rhombohedral YSc2N (R-3m); HSE06 hybrid DFT (remark: without LO-TO splitting); highest zone-center phonon: 419 cm-1
cubic Mg6Tl2N (Fm-3m); optPBE-vdW; density of states within about 0.4 eV of the Fermi level: 0.389 states/eV per atom
orthorhombic TiSn2 (Fddd); DFT (PBEsol); resistivity at 300 K: 17.5 μΩ cm
orthorhombic Zr2HfC3 (Immm); DFT (PBEsol); resistivity at 300 K: 15.7 μΩ cm
tetragonal Zr2VC3 (I4/mmm); r²SCAN+rVV10; calculated band gap: 0.00 eV
PtSTe (F-43m); vdW-DF-C09 (remark: doubtful: it includes the strain energy of another functional's geometry); formation energy: -0.38 eV/atom
orthorhombic Cs3TaSe2Po2 (Fmm2); r2SCAN meta-GGA; calculated smallest direct gap: 1.961 eV
hexagonal YZnGa (P63mc), P = 12 GPa; r2SCAN meta-GGA; lowest optical phonon at the zone centre (negative if imaginary): 136.6 cm⁻¹
tetragonal In2Te5 (I4/m); DFT-LDA; elastic constant C13: 11.40 GPa; elastic constant C33: 60.96 GPa; elastic constant C44: 14.32 GPa; Poisson's ratio (Hill average): 0.220; longitudinal speed of sound in a polycrystal: 2.755 km/s; transverse speed of sound in a polycrystal: 1.650 km/s
TaV2MoSe6 (R3), at 5 GPa; DFT (PBEsol) (remark: without LO-TO splitting); highest zone-center phonon: 301 cm-1
rhombohedral CaAgSeI (R-3m); PET-OMat-S+D3(BJ) (machine-learned potential); shear modulus (Hill average): 13.72 GPa; Young's modulus (Hill average): 35.61 GPa; elastic constant C11: 56.51 GPa; elastic constant C12: 24.97 GPa; elastic constant C13: 16.64 GPa; elastic constant C33: 40.28 GPa
trigonal BaSr2As2 (P-3m1); DFT (PBEsol); shear modulus (Hill average): 14.71 GPa; Young's modulus (Hill average): 38.00 GPa; elastic constant C11: 59.84 GPa; elastic constant C12: 28.91 GPa; elastic constant C13: 26.61 GPa
Tl2Ga2S3Te (P3m1), at 1 GPa; evGW0@r²SCAN; calculated band gap: 0.67 eV
orthorhombic AlTiZnGa (Pmmm); mBEEF; calculated band gap: 0.00 eV
rhombohedral Ba2AsPS6 (R3), keeping the Ca2AsPS6 lattice; r²SCAN+D3(BJ) (remark: without LO-TO splitting); highest zone-center phonon: 638 cm-1
tetragonal ScPdAg (I4mm), keeping the ScAuAg lattice; DFT (PBEsol); calculated band gap: 0.00 eV
Mg2HgI6 (C2/m); r²SCAN+rVV10 (remark: without LO-TO splitting); highest zone-center phonon: 239 cm-1
Mg2La2Ag3AuAl2 (C2); DFT (PBEsol); density of states within about 0.2 eV of the Fermi level: 0.745 states/eV per atom
orthorhombic Mg2AsN3 (Cmc21), keeping the Mg2SbN3 lattice; M08-SO; calculated smallest direct gap: 5.616 eV
L12 Pd3Sn (Pm-3m), +1% equibiaxial strain in (110); DFT (PBEsol); energy relative to the unstrained cell: 2.482 meV/atom; mean in-plane stress, positive in tension: 2.633 GPa
triclinic As4O7 (P-1); r2SCAN meta-GGA; formation energy: -1.16 eV/atom
tetragonal PdIn2 (I4/mcm), +1.6% (100) biaxial strain, out-of-plane dimension fixed; r2SCAN meta-GGA (remark: doubtful); density of states within about 0.2 eV of the Fermi level: 0.363 states/eV per atom
orthorhombic CaNiSe2 (Cmcm); DFT (PBEsol) (remark: without LO-TO splitting); highest zone-center phonon: 321 cm-1
cubic ErInCu4 (F-43m); HSE06 hybrid DFT; calculated band gap: 0.00 eV
hexagonal NbS (P-6m2); r2SCAN meta-GGA; resistivity at 300 K: 18.6 μΩ cm
tetragonal Mg2SeTe (I-42d), +0.75% equibiaxial strain in (100); PET-OMat-S (machine-learned potential); mean lattice thermal conductivity at 300 K: 8.857 W/(m K); lattice thermal conductivity across the c axis at 300 K: 8.999 W/(m K); lattice thermal conductivity along the c axis at 300 K: 8.574 W/(m K); mean lattice thermal conductivity at 300 K with a single isotope of each element: 9.168 W/(m K)
rhombohedral Sr2STe (R-3m); HSE06 hybrid DFT; calculated smallest direct gap: 3.116 eV
CsCl-type PdIn, -1% equibiaxial strain in (111); r2SCAN meta-GGA; lattice constant a: 3.256 Å; density: 10.65 g/cm³; mean distance to the nearest neighbour: 2.807 Å; shortest distance from Pd to its first shell of neighbours: 2.807 Å; longest distance from Pd to its first shell of neighbours: 2.857 Å; strain normal to the (111) plane: 0.983 % [measured: unstrained PdIn (B2, Pm-3m): a = 3.25 Å]
A15 V3Ga (Pm-3n), +5.4% shear strain between [110] and [001]; HISS (remark: doubtful: the cells may differ in a second way, such as a distortion that only some of them made, so their differences needn't come from the stated change); density of states within about 0.2 eV of the Fermi level: 0.719 states/eV per atom; energy relative to the unstrained cell: -13.43 meV/atom; shear stress: -0.602 GPa
Hf2Ni2GaSb (I-42d); HLE17 (remark: doubtful: the gap is so narrow that the bands may be inverted); electron effective mass: 0.40 m_e
trigonal Zn2SeTe (P3m1); DFT (PBEsol); lowest optical phonon at the zone centre (negative if imaginary): 27.74 cm⁻¹
monoclinic CuCl3 (C2/m); r²SCAN+D3(BJ) (remark: not the ground state); largest spin moment on one atom: 0.790 μB